Calculated properties

compound  symmetry  system  theory  result
ordered HfS0.5Se1.5  -  neutral Hf vacancy (site 3 of 3) in a sheet, 36 atoms per supercell  HSE06  computed widest gap near the Fermi level 0.763 eV; net spin moment of the cell 4 μB; largest spin moment on one atom 0.482 μB
Hf2ZrTiS8  P1, no. 1  As substituting for S (site 8 of 8), site fraction 1/16  r2SCAN+D3(BJ)  lattice constant a 3.591 Å; lattice constant b 6.227 Å; lattice constant c 12.02 Å; mean distance from the doped site to its 3 nearest neighbours 2.667 Å; change in volume per atom -0.921 %
Zr2Cr3Si  P6_3/mmc, no. 194  neutral Zr vacancy, 36 atoms per supercell  HSE12s  density of states within about 0.4 eV of the Fermi level 0.626 states/eV per atom
Sr2IrPdO6  P-1  neutral Li interstitial, 30-atom cell, from the pure elements  PBEsol  defect formation energy -2.55 eV
MnPtCuAl  F-43m  (110) surface, 4.2 Å film  PBEsol  mean distance to the nearest neighbour 2.547 Å; distance between the film's outermost nuclei 2.528 Å; shortest distance between two atoms 2.530 Å
Sc2InN3  Pmmn  (010) surface, 9.1 Å film  HSE06  surface energy 1.12 J/m²
ordered GaP0.6As0.4  Cm, no. 8  (010)-oriented surface, d_slab = 5.9 Å  r2SCAN  ionization potential 5.49 eV
Mg3Si2  P4/mbm  -  LAK  density of states within about 0.4 eV of the Fermi level 0.249 states/eV per atom